Simulation summary

Crystal, Space group, Case, Functional, Result
SnSiO4, P3121, -, "r²SCAN with the gap of HSE06, with independent particles", largest principal refractive index in the long-wavelength limit 1.67; single-oscillator energy E_0 11.0 eV
iron cobalt germanide Fe2Co3Ge, P-3m1, "double counting: fixed, bands: r2scan, kelvin: 600", "r²SCAN+DMFT at 600 K with a fixed double counting, paramagnetic, with an assumed rate for phonons", DMFT resistivity at 600 K 156 uOhm cm; paramagnetic-state thermoelectric power at 600 K from dynamical mean-field theory -23 μV K⁻¹
palladium germanide Pd8Ge, I4/mmm, -, r²SCAN+rVV10, photon-energy span of the hyperbolic band 0.00 eV; chroma C* 5; perceptual lightness L* 85; colour coordinate a* -1; CIELAB b* 5; minimum ħω_p over polarizations 5.17 eV
BeZnSi2As4, I-4, -, r²SCANh, ion-clamped dielectric constant 9.71; lowest optical phonon frequency ω_opt(Γ) 104 cm-1; ω_max(Γ) with LO–TO splitting 521 cm-1